Computed values

## missing O atom near the interface of noncrystalline Al2O3 with the β-Ga2O3(-201) surface, at a depth of 1.4 Å in amorphous Al2O3 from interface 1
TASK results
remark: one site in one model; a lower structure may be missing; the same calculation in HSE06 missed its lab check
transition level above valence band of β-Ga2O3 (+2/0): 3.24 eV